DFT results

HSE06 predicts that a Mg substitutional on B in cubic boron nitride (space group #216) (charge +1, spin 1, about C3v symmetry, nucleus: N with 4 B at 1.55 to 1.57 Å, 2.37 Å from the atom with the most spin, mean of 3 alike) (remark: probably depends on the cell's size) has a principal ¹⁴N hyperfine value (smallest in size) of -0.01 MHz, a principal ¹⁴N hyperfine value (middle in size) of 0.04 MHz, a principal ¹⁴N hyperfine value (largest in size) of 4.51 MHz and a core-polarization part of the isotropic ¹⁴N hyperfine coupling of -1.50 MHz. HSE06 gives Ga on Al's site next to O on N's site in wurtzite AlN (space group P63mc) (charge 0, spin 1/2, about Cs symmetry, nucleus: N with 3 Al at 1.86 to 1.88 Å and 1 Ga at 1.97 Å, 1.97 Å from the atom with the most spin) (remark: this charge is never the stable one) a principal ¹⁴N hyperfine value (smallest in size) of 35.8 MHz, a principal ¹⁴N hyperfine value (middle in size) of 36.0 MHz, a principal ¹⁴N hyperfine value (largest in size) of 49.0 MHz and a core-polarization part of the isotropic ¹⁴N hyperfine coupling of -3.61 MHz.